Formula, Symmetry, System, Theory, Remark, Result
N on O's site with added H near the interface of amorphous HfO2 on amorphous In3GaZn2O8, -, 6.4 Å into the amorphous In3GaZn2O8 from interface 1, hybrid DFT (HSE06), one site in one model; includes a wider rearrangement of the stack; the passivant doesn't stay bonded at the defect; not checked against measurements, "E_reaction (passivation, H2 reservoir) at E_F = E_midgap of amorphous In3GaZn2O8, negative for exothermic -2.05 eV"
an isolated pair of neutral Ga and Sr atoms, -, "lowest electronic state found, head-on collision, by centre-of-mass energy", scalar-relativistic PBE0, not checked against measurements, closest-approach distance at 1 eV 2.288 Å; closest-approach distance at 3 eV 2.054 Å; closest-approach distance at 10 eV 1.717 Å; closest-approach distance at 30 eV 1.397 Å; closest-approach distance at 100 eV 1.081 Å; closest-approach distance at 300 eV 0.827 Å
Rh substituting for Ta in amorphous Ta50C25N25, -, site average, RPBE on r2SCAN geometries, not checked against measurements; a learned potential made the glass, site-substitution energy against elemental bulk Rh and Ta 0.98 eV
isolated Au atom on suspended pristine single-layer h-BN, -, at its final position after adsorption, r2SCAN+rVV10, this method missed its lab check, normal distance to the central plane of the 2D layer 2.42 Å
quartz (SiO2), #154, "arsenic substituting for silicon paired with germanium substituting for silicon, charge 0, spin 1/2, about C1 symmetry, nucleus: Ge with 4 O at 1.71 to 1.75 Å, part of the defect, 3.0 Å from the atom with the most spin", r2SCAN on HSE06 geometries, this charge is never the stable one; the isotropic part lacks core polarization, ⁷³Ge isotropic HF parameter a 8.67 MHz; b(⁷³Ge) (hyperfine tensor with A∥ = a + 2b) 0.36 MHz
a-Si3N4 slab terminated by NH2 (4.3 nm⁻²) and NH (4.3 nm⁻²), -, "reaction N-[C4H8O]* + Hf(NMe2)4 → N-Hf(NMe2)3* + [C4H8O]NMe2* (Hf(NMe2)4 = tetrakis(dimethylamido)hafnium) at a full inhibitor layer of butanal (bound by butanal → C4H8O*; 0.9 per nm²), 1.16 nm² slab cell, gas phase at 10 Pa", transition-state theory on HSE06-D3(BJ)//r2SCAN+rVV10, not checked against measurements; its edge-sharing tetrahedra may be unusually reactive; one patch of a glass that a learned potential made; the slab has a lower form; with estimated vibrations, "log k (base 10, k in s⁻¹) for the surface reaction from the adsorbed state at 250 °C -12.5"
"*SiCl2I2 → *SiClI2 + *Cl on t-MoSi2(112) (tetragonal phase, Si-terminated)", -, -, rev-vdW-DF2, not checked against measurements; an adsorbate has partly split, energy of reaction with all species adsorbed separately -1.28 eV
dissociative electron attachment to gas-phase GaFCl yielding F⁻ and GaCl, -, -, B2GP-PLYP-D3(BJ)//ωB97X-D3(BJ), not checked against measurements, "E_th (thermochemical, 0 K) -0.27 eV"
H-covered Si(001)-2×1, -, "reaction Si3H8(g) + H* → SiH3* + Si2H6(g) (exchange with a surface group; the molecule's Si atom gives one of its own H atoms to the leaving group, and takes the surface's) at a surface Ge atom next to Ge, 2.36 nm² cell", transition-state theory on RPBE//r2SCAN+rVV10, not checked against measurements, log10 of the rate in s⁻¹ per unoccupied site for gas-phase reactant at 1 Torr crossing the barrier at 400 °C -13.9; log10 of the rate in s⁻¹ per unoccupied site for gas-phase reactant at 1 Torr crossing the barrier at 600 °C -10.3; log10 of the rate in s⁻¹ per unoccupied site for gas-phase reactant at 1 Torr crossing the barrier at 800 °C -8.0; log10 of the rate in s⁻¹ per unoccupied site for gas-phase reactant at 1 Torr crossing the barrier at 1000 °C -6.4
an isolated pair of neutral Ar and Ca atoms, -, lowest electronic state found, scalar-relativistic r2SCAN, -, highest occupied orbital eigenvalue ε_H at 1.1 Å -2.90 eV; highest occupied orbital eigenvalue ε_H at 1.2 Å -3.22 eV; highest occupied orbital eigenvalue ε_H at 1.3 Å -3.30 eV; highest occupied orbital eigenvalue ε_H at 1.4 Å -3.18 eV; highest occupied orbital eigenvalue ε_H at 1.5 Å -3.14 eV; highest occupied orbital eigenvalue ε_H at 1.6 Å -3.15 eV
amorphous SiO2 with an amorphous Y2O3 overlayer, -, model's 10 Y atoms bonded to seven O in the amorphous Y2O3 in a stack, PBEsol on HSE06 geometries, atoms' shifts narrowly missed their lab check; one small model of the interface, average initial-state binding-energy shift ΔE_B of the Y 3d level from its mean in the interior of the amorphous Y2O3 0.26 eV; lowest initial-state Y 3d BE shift with respect to the average line position inside the a-Y2O3 -0.47 eV; highest initial-state Y 3d binding energy shift with respect to the average inside the a-Y2O3 0.98 eV
H/RuAl(110) with 8.0 H atoms nm⁻² adsorbed on the originally clean surface, -, "reaction H(g) → H(surface), surface unit cell of 1.00 nm²", rev-vdW-DF2//r2SCAN+rVV10, r2SCAN+rVV10 missed its lab check; r2SCAN+rVV10's magnetism here may be an artefact, average reaction energy from zero to this coverage -3.14 eV
gaseous SiH3CH2CH2, -, -, ωB97M-V//ωB97X-D3(BJ), not checked against measurements, adiabatic EA with the anion optimized to a complex of weakly interacting fragments 0.60 eV
"amorphous Si40C44H60 (SiC:H, [H] = 42 at.%)", -, "one CO2 molecule, lowest-energy site in one cell, centered 1.94 Å from the nearest atom of the pristine glass, shortest contact C–H 2.09 Å", r2SCAN+rVV10, "not checked against measurements; the glass is a bond-switching model; for the intact gas, which may also react with the glass", "solution energy (relative to the free gas, negative if bound) 0.45 eV; solution-energy zero-point correction ΔE_ZPE 0.04 eV"
wurtzite Al0.67Sc0.33N with Si on 2.08% of the cation sites and C on 2.08% of the anion sites, -, "stress-free, one quasi-random Al31Sc16SiCN47 cell, single domain", DFT (LDA), not checked against measurements, stiffness coefficient C11 312 GPa; stiffness coefficient C12 161 GPa; stiffness coefficient C13 141 GPa; stiffness coefficient C33 189 GPa; stiffness coefficient C44 103 GPa
amorphous InGaZnO4 with a low mass density of 5.24 g cm⁻³, -, "O atom (neighbours Zn at 1.97 Å (which has 4 O), In at 2.07 Å (6 O), In at 2.14 Å (5 O)), defect-free, melt-quenched sample 3, broadened by 1 eV, energy scale aligned to the experimental peak of ZnO", r2SCAN with a full core hole, not checked against measurements; a learned potential made the glass, "σ_peak (O K-edge absorption, 1st of 5 peaks) 0.84 Mb; O K-edge XAS peak cross-section (peak 2 of 5) 0.87 Mb; O K-edge XAS peak height (absolute cross section, 3rd of 5 peaks) 0.46 Mb; O K-edge absorption cross section at the 4th of 5 peaks 0.49 Mb; O K-edge absorption cross section at the 5th of 5 peaks 0.38 Mb"
clean (0001) surface of ruthenium, -, "reaction [C2F3O2]* + Ru(tmm)(CO)3 → [C2F3O2]Ru(tmm)(CO)2* + CO (Ru(tmm)(CO)3 = tricarbonyl(trimethylenemethane)ruthenium) at a full inhibitor layer of CF3COOH (bound by CF3COOH → C2O2F3* + ½ H2; 6.3 per nm²), 1.57 nm² slab cell, gas phase at 10 Pa", transition-state theory on r2SCAN+rVV10, not checked against measurements; a higher saddle may lie on the way; a spectator ligand has slipped on or left its metal; with estimated vibrations, "Arrhenius activation energy of the reaction from the adsorbed state at 250 °C 3.00 eV; log10 of the first-order pre-exponential factor for reaction of the adsorbed species in s⁻¹ at 250 °C 12.5; log k (base 10, k in s⁻¹) for the surface reaction from the adsorbed state at 250 °C -16.5; common logarithm of the rate coefficient for the reverse process (per second) at 250 °C 7.9; log10 of the reactive uptake coefficient at 250 °C -31.6"
"first transition structure for hydrolytic scission of the Ge-O bond of Ge(OH)3-OGeH3, a molecular model of GeO2, in water", -, "3 further explicit waters, in pure water, associative path; at this point: Ge-O forms", ωB97M-V/SMD//B3LYP-D4, -, Ge-O Wiberg bond order (bond to the leaving group) 0.75; IAO atomic charge at the Ge centre 1.74 e; IAO charge on the leaving O -0.92 e; Wiberg bond order (WBO) of the forming germanium–oxygen bond 0.18
La on Si's site in a stack of amorphous SiO2 between Ru(0001) electrodes with 1.1 more O per nm², -, "2.8 Å from the electrode's outer plane at interface 1, at a site bonded to 4 O, 10.5×10¹³ per cm²", DFT (PBEsol), one site in one model; includes another atom's leaving its site; only its sign was checked against measurements, "change in n-type Schottky barrier height, ΔSBH_n (positive with rising EWF) 0.31 eV"
non-crystalline Si4O5N2, -, "one NH3 molecule, static geometry at the minimum-energy site of one simulation cell, centre 2.4 Å from the closest atom of the guest-free glass, closest contact N···Si = 2.04 Å", r2SCAN+rVV10, a learned potential made the glass, harmonic vibrational frequency of the guest's highest mode with the glass atoms frozen 3510 cm^-1; 2nd highest harmonic frequency from the guest-only partial Hessian 3490 cm^-1; 3rd highest harmonic vibrational wavenumber of the guest in the rigid glass 3390 cm^-1; harmonic wavenumber ν̃ of the 4th highest guest mode in a rigid glass matrix 1640 cm^-1; harmonic wavenumber ν̃ of the 5th highest guest mode in a rigid glass matrix 1620 cm^-1; harmonic wavenumber ν̃ of the 6th highest guest mode in a rigid glass matrix 1300 cm^-1
the 180° domain wall on (010) in polar orthorhombic (Pca21) Hf0.500Zr0.500O2, -, "with the tetragonal pattern reversed and the polar layers in register, which is locally Pbca, one random arrangement of 168 sites", r2SCAN on r2SCAN+rVV10 geometries, not checked against measurements, "γ_DW -18 mJ/m²; mean barrier for the wall to move one step, held flat (with oxygen crossing the cation plane) 243 mJ/m²"
gas-phase dissociative electron attachment e⁻ + GaMe(NCO) → Ga(NCO)⁻ + CH3, -, -, CCSD(T)//ωB97X-D3(BJ), not checked against measurements, "E_th (thermochemical, 0 K) 0.54 eV"
"p(2×1)-O/Mo(110) (0.5 ML, threefold hollow)", -, "surface O atom (bonded to 3 Mo, and to Hf of the adsorbate; 0.2 Å above the adsorbate-free surface's top heavy atom; one of 2 alike) beside intact adsorbed HfI4, adsorbate coverage of 0.89 per nm²", PBEsol ΔSCF on r2SCAN+rVV10 geometries, "its lab check passed, but had no case like this", oxygen 1s electron binding energy below the Fermi level after calibration against a single experimental peak 531.21 eV
the reaction TiCl2* → TiCl* + Cl* on Si-terminated C54-TiSi2(111), -, -, rev-vdW-DF2, this method puts whole depositions too far uphill, energy of reaction with all species adsorbed separately 0.16 eV
gaseous Te(SiH3)Cl⁻, -, "doublet, anion of: chloro(silyl)tellurium", ωB97X-D3(BJ), -, zero-point energy 0.711 eV; lowest harmonic vibrational wavenumber 73 cm^-1; ω_max (harmonic) 2231 cm^-1
amorphous phase of In-Ga-Zn-O with 2:3:1 cation stoichiometry, -, "O atom (bonded to 2 Ga and 1 Zn at 1.83 to 1.98 Å), pristine, quenched model 2", DFT (r2SCAN), such values missed their lab check; a learned potential made the glass, ¹⁷O C_Q 5.16 MHz; EFG tensor asymmetry 0.52
amorphous indium zinc oxide with an atomic In:Zn ratio of 1:5, -, O atom (of those within 4 Å) whose 1s level changes most at an O vacancy (charge 0), r2SCAN ΔSCF, not checked against measurements; a learned potential made the glass; some sites may ionize in a larger cell, "O 1s ⟨ΔE_b⟩ over 8 sites (zero at the mean O binding energy of the film without defects) 0.10 eV; E_b(O 1s, lowest of 8 sites) − E_b(O 1s, defect-free film mean) -0.56 eV; O 1s core-level binding energy shift relative to the O average in the defect-free film (maximum over 8 sites) 0.50 eV; 1-sigma scatter of the oxygen 1s core-electron binding energy shift (ΔCEBE) across 8 sites 0.31 eV; average O 1s BE shift for the 3 sites with 1 In and 3 Zn nearest neighbors (vs. the O mean in the defect-free film) 0.33 eV; ΔE_B(O 1s) relative to the O average in the defect-free film (mean of the 3 sites coordinated to 4 Zn) 0.09 eV"
amorphous Ga2O3 (a-Ga2O3), -, "Ga atom (bonded to 5 O; 3.90 Å from the defect) at an O vacancy (charge 0; the missing O was bonded to 2 Ga; nearest metals Ga at 1.3 Å, Ga at 1.6 Å, Ga at 3.0 Å, Ga at 3.5 Å and Ga at 3.7 Å)", HSE06 on r2SCAN geometries, such values missed their lab check; a learned potential made the glass; includes a lasting rearrangement of the glass, ⁷¹Ga NMR quadrupolar coupling parameter C_Q -19.5 MHz
amorphous HfO2 with 6.7 OH/nm², -, "(cyclopentadienyl)tris(dimethylamido)hafnium adsorbed on a full inhibitor layer of butyltrihydroxysilane (bound by Si(nBu)(OH)3 + OH* → SiC4H11O3* + H2O; 4.2 per nm²), 1.19 nm² surface unit cell", HSE06-D3(BJ)//r2SCAN+rVV10, not checked against measurements; one patch of a glass that a learned potential made; the reference layer relaxed to a lower form, "molecular E_ads, negative for exothermic adsorption -0.77 eV"
hydrogen interstitial defect in amorphous In-Ga-Zn oxide of metal composition In:Ga:Zn = 4:1:1, -, "E_F at the CBM, referenced to ½H2", hybrid DFT (HSE06), "a learned potential made the glass; not checked against measurements; some of its traps are shallow in r2SCAN, and may ionise in a larger cell", site-to-site variation (standard deviation) of ΔH_f for the defect with charge -1 0.40 eV
gas-phase reaction Li(OtBu) → Li + OtBu, -, -, ωB97M(2)//PBE0-D3(BJ), not checked against measurements, bond dissociation enthalpy (BDE) at 298 K 379.5 kJ/mol
amorphous phase of In-Ga-Zn-O with 1:4:1 cation stoichiometry, -, "Ga atom (neighbours O at 1.81, 1.88, 1.90 and 1.95 Å; nearest metal Ga at 2.75 Å; 2.08 Å from the defect) at an O vacancy (charge +1; the missing O was bonded to 3 Ga; nearest metals Ga at 1.7 Å, Ga at 2.0 Å, Ga at 2.1 Å, Ga at 2.8 Å and Ga at 3.4 Å)", LAK on r2SCAN geometries, not checked against measurements; a learned potential made the glass; the isotropic part lacks core polarization; this form is never the stable one in HSE06, ⁶⁹Ga isotropic HFC constant 59.9 MHz; ⁶⁹Ga hyperfine tensor eigenvalue closest to zero 52.0 MHz; intermediate-magnitude principal value of the ⁶⁹Ga hyperfine tensor 54.6 MHz; largest-magnitude principal value of the ⁶⁹Ga hyperfine tensor 73.2 MHz